[DFT-PBEsol] AlB4N5 (R3m), +1% (0001) biaxial strain: V/N = 6.9 Å³ per atom
[DFT-r2SCAN] calcium zinc silicide CaZnSi (Cmcm): length of lattice vector a = 4.191 Å, b lattice parameter = 7.265 Å, lattice parameter c = 8.295 Å, volumetric mass density = 3.512 g/cm3, average nearest-neighbour interatomic distance = 2.675 Å, mean separation ⟨d⟩ between zinc and its 3 closest neighbors = 2.421 Å
[MS0] Sc-Zr-Al compound ScZr3Al2 (P-4m2): V/N = 21.5 Å³ per atom
[optB86b-vdW] AsB4P2Sb (P-4m2): V/N = 13.7 Å³ per atom